Computed values

an N dangling bond (backed by two Si) with S in place of the N near the interface of Si3N4 on the polar faces of GaN, 5.4 Å into the amorphous Si3N4 from interface 1, the Ga face, (0001), of GaN against Si3N4
functional: HISS
remark: one site in one model; not checked against measurements
passivation reaction energy (negative if exothermic) exchanging atoms with orthorhombic S8 and N2 molecules (Fermi level at mid-gap of GaN): -0.82 eV